DFT results

When the (110) surface of MoRh2Zn (space group P4/mmm) (5.9 Å film) is calculated with TM, the mean density of states in a window of roughly ±0.2 eV centred on EF is 1.066 states/eV per atom.